Simulation summary

Na2CrO4 in Cmcm was studied in r2SCAN meta-GGA, where its net magnetic moment μ equals 0.00 Bohr magnetons per atom. Within r2SCAN meta-GGA, ThCu2 in P6/mmm is found to have an RMS Fermi velocity vF,rms of 5.29 10⁵ m/s, an unscreened plasma frequency along a of 5.22 eV, an ωp,b of 5.22 eV and an ωp (E ∥ c) of 3.95 eV. Within r2SCAN meta-GGA, a neutral O vacancy in Na3VO4 in Pmn21 (O-rich) is found to have a ΔEf of 5.19 eV. Within r2SCAN meta-GGA, Na2CdSiO4 in I-42m is found to have an E_form of -2.19 eV atom⁻¹. Within DD-r2SCANH with spin-orbit coupling, As4Se3S3 in Pmc21 is found to have a difference between the lowest direct and fundamental band gaps (E_dir − Eg) in DD-r2SCANH of 0.09 eV. Mo2Te3Se in P2_1/m was studied in r2SCAN+rVV10, where its mass per unit volume equals 7.37 g/cm³, its energy relative to competing phases equals 15 meV per atom and its cohesive energy per atom equals 4.11 eV atom⁻¹. KLaZrO4 in P4/nmm was studied in r2SCAN+rVV10, where its volume per atom equals 15.8 Å^3/atom. beta-GeSe2 in P2_1/c was studied in r2SCAN meta-GGA, where its ε_elec from r2SCAN equals 5.88.